Crystal & Symmetry & System & Method & Remark & Result \\
\hline
tungsten aluminum selenide (W₄AlSe₈) & F-43m & bromine-on-selenium substitution (4-fold site), 1 in every 16 substituted & r²SCAN & - & lattice parameter along the a axis 10.26 Å; average bond length at the dopant site (4 nearest neighbors) 2.817 Å; lattice volume change on a per-atom basis 1.083 % \\
WPd5Cu4 & P4/mmm & (110) surface, 7.9 Å film & HISS & - & vacuum work function 4.80 eV \\
CoC4N6 & Pnnm & S substituting for N (next to 1 C), 1 in 24 & HSE06 & - & energy of substitution 1.57 eV \\
Ni₂PTe₂ & P6₃/mmc & nanosheet, 3-layer & r2SCAN+D3(BJ) & - & electronic density of states near the Fermi level (within about 0.2 eV) 0.499 states/eV per atom \\
MAX-phase Mo₂GaC & - & arsenic-on-gallium substitution, 1 in every 8 substituted & r²SCAN & - & electronic density of states near the Fermi level (within about 0.4 eV) 0.520 states/eV per atom \\
ordered InTe₀.₅Se₀.₅ & R-3m & neutral indium vacancy, 28-atom host supercell & r²SCAN & - & electronic density of states near the Fermi level (within about 0.4 eV) 0.395 states/eV per atom \\
ZrTa3C4 & I4/mmm & neutral C vacancy (next to 5 Ta and 1 Zr), 40-atom cell, from the pure elements & PET-MAD-S 1.6 (machine-learned potential) & - & formation energy E_f 0.87 eV \\
LaPdGe₂Si & I4mm & - & HSE06 & - & electronic density of states near the Fermi level (within about 0.2 eV) 0.214 states/eV per atom \\
FeIr2Rh & Pmm2 & - & optB88-vdW & not the ground state & electronic density of states near the Fermi level (within about 0.2 eV) 1.182 states/eV per atom; mean magnitude of the group velocity on the Fermi surface 3.341 10⁵ m/s; spin polarization around the Fermi energy -10.50 %; largest atomic spin magnetic moment 2.383 μ_B \\
15R-ZnS & R3m & Nb substituting for Zn (site 4 of 5), 20% Nb & PBEsol+SOC & - & net μ_spin per cell 0.963 μ_B; largest atomic spin magnetic moment 0.557 μ_B; magnitude of the largest atomic orbital magnetic moment 0.007 μ_B \\
B11 TiAg & - & tin-on-silver substitution, 1 in every 16 substituted & r²SCAN & - & energy of substitution -0.15 eV \\
CrV2WN4 & P-6m2 & S substituting for N (next to 3 V and 3 W), 1 in 16 & r²SCAN & - & electronic density of states near the Fermi level (within about 0.4 eV) 0.531 states/eV per atom \\